Calculated properties

compound & symmetry & system & functional & result & observed \\
\hline
Ga1 N5 P2 Zn1 & Cc & - & r²SCAN & E_f -0.55 eV/atom & - \\
K2 Te1 & Fm-3m & - & r²SCAN & total magnetic moment per atom 0.00 μB per atom & - \\
Be1 C2 Li2 O6 & C2 & - & PBE0 & calculated Eg 8.26 eV & - \\
C2 O6 Rb1 Y1 & R-3m & - & r²SCAN & E_f -2.30 eV/atom & - \\
RbCrCl3 & P3121 & - & r²SCAN+U & E_f -1.74 eV/atom & - \\
Bi2 Mn1 Te4 & R-3m & - & r²SCAN+rVV10 & modulus of rigidity 19 GPa; E 47 GPa & - \\
Lu3AgSiS7 & P63 & - & r²SCANh & calculated Eg 3.15 eV & - \\
Ba5 In5 Pb1 & P-6m2 & - & r²SCAN & ρ_calc 6.04 g/cm³; energy above the lowest-energy combination of other phases 32 meV per atom; atomization energy per atom 2.91 eV/atom; density of states at the Fermi energy 0.35 per eV per atom & - \\
Li6 Mg4 O7 & R-3m & - & HSE06 & calculated direct band gap 6.39 eV & - \\
NiGe(BO3)2 & R-3 & - & r²SCAN+U, quasi-harmonic to first order & αV/3 (300 K, r2SCAN+U) 6.2 ppm/K; mean αL (r²SCAN+U, 300–1000 K) 7.9 ppm/K; mean Grüneisen coefficient at room temperature using Hubbard-corrected r2SCAN 1.16; lattice thermal expansion coefficient d(ln a)/dT at room temperature (r²SCAN+U) 3.8 ppm/K; αb at room temperature from r2SCAN+U 3.8 ppm/K; r2SCAN+U CTE along c at room temperature 11.1 ppm/K & - \\
Li2 Mn6 Na3 P6 & Cmm2 & - & PBE & maximum local moment m_max 2.72 Bohr magnetons; net magnetization 0.00 T; Fermi-level spin polarization magnitude 0.0 %; energy gain of the FM state over the most stable alternative spin configuration -28 meV per magnetic atom & - \\
Au1 P1 S4 & Ibam & - & r²SCAN & calculated direct band gap 1.69 eV & - \\
LuCuTe2 & P3m1 & - & HSE06 & calculated Eg 1.21 eV & - \\
Au1 F6 V1 & P2/m & - & r²SCAN linear response, mean field & mean-field Néel temperature T_N from linear-response theory 402 K & - \\
B1 Li3 O3 & P63/m & - & r²SCAN & calculated Eg 5.85 eV & - \\
LiRaSF & P4/nmm & gap: HSE06 & the Bethe-Salpeter equation (on r²SCAN's bands, from HSE06's gap) & first optically allowed excitonic transition energy (using the HSE06 bandgap) 4.28 eV & - \\
Ga2 Rh4 Ti1 V1 & P4/mmm & - & PBE & calculated Eg 0.00 eV & - \\
As2 O3 & Fdd2 & - & HSE06 & calculated Eg 4.63 eV & As2 O3 (phase not stated): band gap = 4.0 eV (approximate value) \\
Rh2 Sb1 Te2 & C2/m & - & r²SCAN+rVV10 & V/N 21.9 Å^3/atom & - \\
Co4 Pd3 Pt1 & R-3m & - & r²SCAN & total magnetic moment per atom 1.12 μB per atom & - \\
O4 Si1 Th1 & I41/a & - & HSE06 & total magnetic moment per atom 0.00 μB per atom & - \\
BaRu4Sb12 & Im-3 & - & r²SCAN & total magnetic moment per atom 0.00 μB per atom & - \\
Ag3 P11 & Cm & - & PBE & ρ_calc 3.77 g/cm³; energy above the lowest-energy combination of other phases -6 meV per atom; atomization energy per atom 3.33 eV/atom & density = 3.88 g/cm³ (monoclinic, X-ray density, X-ray diffraction) \\
K3NCl6 & C2/m & start: HSE06 & G₀W₀@HSE06 & lowest direct QP gap from one-shot GW starting from HSE06 5.92 eV; minimum direct gap minus fundamental gap (G0W0 on HSE06) 0.00 eV & - \\